First-principles data

compound	space group	case	functional	remark	result	experiment
RhLa2Se	P4/mmm	-	PBEsol	-	B_0 74 GPa	-
NiPtSi2	Pmc21	-	rev-vdW-DF2	-	near-Fermi-level density of states (DOS, window half-width ≈ 0.2 eV) 0.244 states/eV per atom	-
chalcopyrite SnCdAs2	I-42d	-	PET-OMAD-S+D3(BJ) (machine-learned potential)	without LO-TO splitting	highest Γ-point phonon frequency 234 1/cm	-
GaVO4	C2/m	-	r2SCAN	doubtful: two programs disagree under PBEsol	hole eff. mass (directional harmonic avg.) 2.029 m₀	-
NbHfZrN3	P3m1	(0001) biaxial strain, ε = -2.25%	HSE06	doubtful	strain energy E_s 18.48 meV/atom	-
Ti2LuYN2O4	C2	-	r2SCAN	-	m_e* 0.86 m₀	-
CaMgSi2Al	I-4m2	-	HSE06	doubtful: it includes the strain energy of another functional's geometry	formation energy from the elements -0.26 eV/atom	-
NaSbTe2	R3m	-	PBEsol	-	m_e* 0.13 m₀	-
HfCu2Rb2S4	C222	+3% strain along [001], no Poisson relaxation	HSE06	-	average distance from each atom to its closest neighbor 2.649 Å; d_min(Hf–first shell) 2.382 Å; longest Hf bond length in the first coordination shell 2.382 Å	-
PdLa3Ba	Pm-3m	-	SCAN+rVV10	-	theoretical bandgap 0.00 eV	-
ordered Zn0.25Cd0.75Te	R3m	-	r2SCAN	doubtful	average electronic part of the relative permittivity 7.664; directionally averaged long-wavelength refractive index 2.768	-
RuMgAs	P4/nmm	-	MACE-MPA-0 (machine-learned potential)	-	elastic stiffness constant C44 29.91 GPa; Poisson's ratio from the Hill-averaged bulk and shear moduli 0.304; v_L (polycrystal) 5.024 km/s; transverse acoustic velocity v_T in polycrystalline form 2.666 km/s; Θ_D (elastic) 343.4 K	-
NiSc	Cmcm	-	PBEsol	-	B_0 105 GPa	-
CdSe	P42/mnm	-	HSE06	-	theoretical lowest direct bandgap 1.685 eV	CdSe (wurtzite, P63mc): band gap = 1.73 eV
InFe2MoN	P4/mmm	-	HSE06	doubtful	theoretical bandgap 0.00 eV	-
ordered Ga0.6Al0.4Bi	C2	-	PBEsol	-	V/N 31.9 A^3/atom	-
ordered RhCd0.5Hg1.5	Cmmm	under uniaxial strain of +3% in the [010] direction	PBEsol	-	wavenumber of the lowest-lying optical phonon at the Brillouin zone centre (negative if imaginary) 60.21 1/cm	-
Al3CuNiIr	P4mm	-	PBEsol	-	bulk resistivity × MFP, basal plane 14.27 10⁻¹⁶ Ω m²; Poisson's ratio from the Hill-averaged bulk and shear moduli 0.282; v_L (polycrystal) 5.904 km/s; transverse acoustic velocity v_T in polycrystalline form 3.256 km/s; Θ_D (elastic) 463.6 K	-
CoIrLaO6	P312	-	LDA	-	total magnetic moment per atom 0.25 μ_B/atom	-
Zn2HgSe2Te	Cm	+0.75% shear strain between [100] and [010]	PBEsol	without LO-TO splitting	highest Γ-point phonon frequency 209 1/cm	-
InGa2Al2N5	Cm	-	PET-OMat-S (machine-learned potential)	-	V/N 12.0 A^3/atom	-
WYN3	Cmcm	-	PBEsol	-	formation energy from the elements -1.08 eV/atom	-
InCu2	C2/c	(010) biaxial strain, ε = +2.4%	CHGNet 0.3.0 (machine-learned potential)	-	strain energy E_s 4.266 meV/atom; mean biaxial stress (tension positive) 1.821 GPa	-
Cr4MnCaSe8	F-43m	under uniaxial strain of +0.5% in the [111] direction	LDA	-	theoretical bandgap 0.48 eV	-
AlGaCaTe4	P4/nbm	-	PET-OMat-S+D3(BJ) (machine-learned potential)	-	elastic stiffness constant C44 19.97 GPa; Poisson's ratio from the Hill-averaged bulk and shear moduli 0.264; v_L (polycrystal) 3.231 km/s; transverse acoustic velocity v_T in polycrystalline form 1.830 km/s; Θ_D (elastic) 194.8 K	-
AuLa2Sr	P4mm	-	SG4	-	V/N 32.5 A^3/atom	-
In3Ga2Al2As7	R3m	-	PBEsol	-	elastic stiffness constant C44 29.42 GPa; Poisson's ratio from the Hill-averaged bulk and shear moduli 0.276; estimated Vickers hardness (empirical correlation) 4.974 GPa; v_L (polycrystal) 4.600 km/s; transverse acoustic velocity v_T in polycrystalline form 2.558 km/s; Θ_D (elastic) 289.9 K	-
NiTa	P4/nmm	+1.5% equibiaxial strain in (001), other strain components zero	PET-MAD-S 1.6 (machine-learned potential)	-	wavenumber of the lowest-lying optical phonon at the Brillouin zone centre (negative if imaginary) 128.4 1/cm	-
AlGaZn2La	Imm2	-	r2SCAN	-	unit cell dimension a 4.252 Å; cell length b 4.263 Å; unit-cell parameter c 10.83 Å; mass per unit volume 6.199 g/cm^3; average distance from each atom to its closest neighbor 2.667 Å	-
Zr4Si3GeTe2Se2	Fmm2	-	r2SCAN	-	formation energy from the elements -1.04 eV/atom	-
chalcopyrite GaAgS2	-	under uniaxial strain of +1.5% in the [001] direction	HSE06	-	theoretical bandgap 2.21 eV	unstrained GaAgS2 (chalcopyrite, I-42d): band gap = 2.7 eV (298 K)
Mg4CsAs3	P4/mmm	-	r2SCAN	-	hole eff. mass (directional harmonic avg.) 1.030 m₀	-